Simulation summary

At the WC level, a (010) slab of LiNa5C6 (Imm2) (slab thickness = 18.2 Å) shows an ionization potential of 4.49 eV.
At the PBEsol level, ZrNi4As2 (P42/mnm) shows a formation energy of -0.62 eV/atom.
According to PBE, AgW4 (Fmmm) has a density of states within about 0.2 eV of the Fermi level of 0.547 states/eV per atom.
At the PBEsol level, a (11-20) slab of Sn2SbBr (P-6m2) (slab thickness = 4.3 Å) shows a computed smallest direct gap of 0.293 eV.